Relaxed structures from a DFT study of these cases:
- interstitial O in Ta4N5 (I4/m)
- a neutral N vacancy in Ta4N5 (I4/m); the lowest of the inequivalent N sites
- O trapped at a vacancy of N in Ta4N5 (I4/m); the lowest of the inequivalent N sites
- a neutral Ta vacancy in Ta4N5 (I4/m)
- O trapped at a vacancy of Ta in Ta4N5 (I4/m)
- O migration by the interstitial mechanism in Ta4N5 (I4/m)

They can include metastable forms, forms that only their symmetry keeps from distorting, and reference structures, such as a clean host or a free molecule. Many lattices were held, and may come from another functional. Learned potentials proposed many of the starting structures, and made any amorphous part.

A supercell (75 N, 1 O and 59 Ta atoms), relaxed in r2SCAN:
135
Lattice="10.3099 -3.4366 6.411 -3.4366 -10.3099 -6.411 3.4366 10.3099 -6.411" pbc="T T T"
N 0.001 -0.012 -10.675
Ta 1.941 -0.733 -10.642
Ta 0.727 1.937 -10.648
N 0.652 -4.763 -8.618
Ta 1.47 -2.722 -8.605
N -0.63 -2.127 -8.556
N 6.235 -2.137 -8.566
N 4.75 0.653 -8.563
Ta 2.714 1.521 -8.569
N 2.155 6.212 -8.57
N 3.424 -3.42 -8.533
Ta 4.157 -1.471 -8.506
N 2.122 -0.624 -8.529
N 3.486 3.448 -8.486
Ta 1.513 4.148 -8.501
Ta -0.728 -8.836 -6.412
Ta 1.873 -7.603 -6.411
N -0.031 -6.852 -6.411
Ta -1.95 -6.155 -6.411
Ta 4.897 -6.126 -6.41
N 2.766 -5.582 -6.411
Ta 0.717 -4.885 -6.411
N -1.347 -4.058 -6.411
N 5.549 -4.05 -6.412
N 1.263 -2.796 -6.411
N 8.179 -2.788 -6.411
Ta 6.152 -1.926 -6.411
N 4.021 -1.409 -6.411
Ta 1.938 -0.74 -6.411
Ta 8.807 -0.742 -6.412
N 6.901 0.016 -6.411
Ta 4.933 0.62 -6.411
N 2.795 1.275 -6.411
Ta 0.714 1.938 -6.412
N 5.542 2.706 -6.411
N 5.145 5.43 -6.411
N 3.769 5.682 -6.411
N 2.815 8.239 -6.412
Ta 5.441 2.696 -4.396
Ta 8.274 4.161 -4.35
Ta 4.27 5.351 -4.388
Ta 1.502 -9.613 -4.285
N -0.627 -9.004 -4.288
Ta 4.165 -8.331 -4.345
N 2.142 -7.525 -4.282
Ta 2.734 -5.365 -4.34
Ta 9.571 -5.407 -4.307
N 7.498 -4.746 -4.266
Ta 5.364 -4.162 -4.32
N 3.424 -3.42 -4.289
N -0.631 -2.127 -4.265
N 6.235 -2.138 -4.257
Ta 4.157 -1.471 -4.315
N 2.121 -0.624 -4.293
N 9.002 -0.632 -4.304
N 4.75 0.653 -4.259
Ta 2.714 1.521 -4.253
Ta 9.605 1.519 -4.308
N 3.486 3.448 -4.336
Ta 1.513 4.149 -4.322
N 2.155 6.212 -4.252
N 4.779 7.49 -4.319
N 4.756 -6.237 -4.246
N 0.652 -4.763 -4.204
Ta 1.471 -2.722 -4.217
Ta 8.374 -2.726 -4.229
N 7.523 2.1 -4.237
N 6.241 4.657 -4.104
N 2.805 -5.652 -2.307
N 8.181 -9.672 -2.167
N 4.086 -8.211 -2.174
N 5.539 -4.076 -2.156
N 4.069 -1.302 -2.165
Ta 1.941 -0.733 -2.18
Ta 8.82 -0.729 -2.185
N 9.677 1.31 -2.168
Ta 0.727 1.937 -2.174
N 8.193 4.073 -2.164
N 5.565 -10.942 -2.108
Ta 6.168 -8.791 -2.103
Ta 8.835 -7.589 -2.089
N 6.855 -6.866 -2.125
Ta 4.837 -6.149 -2.061
Ta 7.574 -4.952 -2.143
N 1.343 -2.82 -2.092
N 8.188 -2.823 -2.116
Ta 6.165 -1.924 -2.126
N 10.928 -1.314 -2.12
N 0.001 -0.012 -2.147
N 6.895 0.021 -2.14
Ta 4.939 0.697 -2.126
N 2.81 1.306 -2.123
Ta 7.601 1.979 -2.066
N 5.578 2.785 -2.129
Ta 6.171 4.945 -2.071
N 10.935 5.564 -2.145
Ta 8.802 6.149 -2.092
Ta 2.004 -7.614 -2.015
Ta 0.834 -4.959 -2.023
N 7.529 -11.617 0
N 6.245 -8.996 0
Ta 4.158 -8.305 0
N 4.746 -6.22 0
Ta 9.547 -5.36 0.001
N 7.452 -4.739 0
Ta 5.399 -4.261 0.001
N 10.309 -3.433 0
O 3.628 -3.192 0
Ta 1.52 -2.812 0
Ta 8.353 -2.705 -0.001
N 6.222 -2.151 0
Ta 4.289 -1.27 -0.001
N 2.196 -0.718 0
N 9.002 -0.637 0
N 4.831 0.698 0
N 11.615 0.661 0
Ta 9.561 1.46 0
N 7.472 2.122 0
Ta 12.107 2.812 0
N 10.224 3.47 0
Ta 11.033 5.423 0.001
Ta 8.835 -7.589 2.088
N 6.855 -6.867 2.125
Ta 7.574 -4.952 2.142
N 8.188 -2.823 2.115
Ta 6.165 -1.923 2.126
N 10.928 -1.314 2.119
N 6.895 0.021 2.14
N 8.182 -9.672 2.167
N 5.538 -4.075 2.157
N 4.069 -1.302 2.165
Ta 8.82 -0.729 2.186
N 9.677 1.31 2.168
Ta 8.374 -2.725 4.23
Ta 9.571 -5.407 4.306
